Simulation summary

| crystal | case | functional | remark | E$_a$ relative to separately adsorbed reactants [eV] |
|---|---|---|---|---|
| adsorbed NbBr$_5$ reacting with adsorbed Si to give adsorbed NbBr$_4$ plus adsorbed SiBr on the Si-terminated (10$\bar{1}$2) surface of NbSi$_2$ precovered with 13.7 Si per nm² | 1.53 nm² surface supercell | RPBE//rev-vdW-DF2 | the surface itself rearranges; the layer has a lower arrangement that the search missed | 0.51 |
| reaction RuCp2* + H* → Ru(Cp)* + CpH* on Al/Ru-terminated RuAl(110) | - | optB88-vdW//rev-vdW-DF2 | the same calculation in rev-vdW-DF2 missed its lab check; the path may rise further; a lower path, on which other bonds change too, may exist; only an estimate, as no saddle converged | 1.15 |
| reaction Rh(MeCp)* + H* → Rh* + MeCpH* on Rh(100) | MeCpH: 1-methylcyclopentadiene | rev-vdW-DF2 | this method missed its lab check; a ligand is bound by another atom than usual; an adsorbate's ring lies on the surface, and has nearly left its metal; the saddle is only one stage's, and another may be higher; the barrier may be far too high, as the path may not begin at the reactant's lowest pose; DFT didn't follow the whole path | 1.42 |
| chlorine abstraction by AlI$_3$* from ZrCpCl3*, yielding ZrCpCl2* + AlClI$_3$*, on the Al termination of D0_23-ZrAl$_3$(110) | - | RPBE//rev-vdW-DF2 | the saddle has no imaginary mode on a rigid slab; the saddle is mainly another motion than the bond's breaking; further bonds break past the saddle | 0.65 |
| adsorbed Ti(CH$_3$)Cl$_3$ reacting with adsorbed Al to give adsorbed Ti(CH$_3$)Cl$_2$ plus adsorbed AlCl on the Al-terminated (110) surface of Al$_3$Ti precovered with 17.1 Al per nm² | 1.4 nm² surface supercell | RPBE//rev-vdW-DF2 | the surface itself rearranges; the layer rearranges into a higher form than its reference, and a lower one may exist; the program warned about an electronic state; the barrier may be too low, as DFT didn't follow the whole path; DFT didn't follow the whole path; the top lies below the separated reactants or products | -0.11 |
| the reaction NH3* + O* → NH2* + OH* on Hf/N-terminated HfN(100) | - | optB88-vdW//rev-vdW-DF2 | the same calculation in rev-vdW-DF2 missed its lab check; a lower minimum lies just before the saddle; the top lies below the separated reactants or products | -0.41 |
| surface step Ir(CH$_2$CHCH$_2$)(CO)$_3$* + O* → Ir(CH$_2$CCH$_2$)(CO)$_3$* + OH* on an Ir(211) slab carrying 7.7 preadsorbed O atoms per nm² | 1.82 nm² surface supercell | optB88-vdW//rev-vdW-DF2 | the same calculation in rev-vdW-DF2 missed its lab check on clean surfaces' barriers; an adsorbed state may be short-lived; it may split as it lands; the barrier may be too high, as the path starts above the reactants' lowest state | 2.06 |
| W(C$_6$H$_6$) + O → W + cyclo[CH(O)CHCHCHCHCH], all adsorbed, on W(110) | - | r2SCAN+rVV10//rev-vdW-DF2 | the same calculation in rev-vdW-DF2 missed its lab check; an adsorbate's ring lies on the surface, and has nearly left its metal; the barrier may be far too high, as the path may not begin at the reactant's lowest pose; only an estimate, as no saddle converged | 2.66 |
| reaction of adsorbed MoF$_5$ with adsorbed hydrogen to form adsorbed MoF$_4$ and adsorbed HF on Mo/Si-terminated tetragonal MoSi$_2$(110) | - | RPBE//rev-vdW-DF2 | - | 1.57 |
| reaction RuCp2* + H* → Ru(Cp)* + CpH* on Ru(10-15) precovered with 11.8 H per nm² | 1.69 nm² surface supercell | rev-vdW-DF2 | this method missed its lab check on clean surfaces' barriers; an adsorbate's ring lies on the surface, and has nearly left its metal; the barrier may be far too high, as the path may not begin at the reactant's lowest pose; the barrier may be too low, as DFT didn't follow the whole path; DFT didn't follow the whole path | 1.70 |
| reaction Si$_2$H$_6$* + Cl* → SiH$_3$SiH$_2$* + HCl* on Si-terminated TaSi$_2$(10$\bar{1}$2) precovered with 9.2 Cl per nm² | 1.53 nm² surface supercell | rev-vdW-DF2 | this method missed its lab check on clean surfaces' barriers; the surface itself rearranges; the layer rearranges into a lower form than its reference; it may split as it lands; the layer rearranges into a higher form than its reference, and a lower one may exist; an adsorbed state may be short-lived; the layer has a lower arrangement that the search missed; the barrier may be too high, as the path starts above the reactants' lowest state; may include a further rebuilding of the surface; the layer is metastable | 2.83 |